[HSEsol] HfZrO4 [P-4m2], point defect Cu_i⁰, supercell of 24 atoms (remark: doubtful: the moment doesn't fit the electron count, so bands are partly filled on this k-mesh): computed largest gap near E_F = 4.108 eV, computed energy gap between occupied and unoccupied states = 0.000 eV, net spin magnetisation per cell = 0.742 μ_B, maximum atom-resolved spin moment = 0.117 μ_B
[GGA-PBE] ScInO3 [R32]: a-axis lattice constant = 5.452 Å, c = 14.63 Å, volumetric mass density = 5.498 g cm⁻³, mean nearest-neighbour distance = 2.112 Å, mean interatomic distance between indium and its 6 nearest neighbouring atoms = 2.217 Å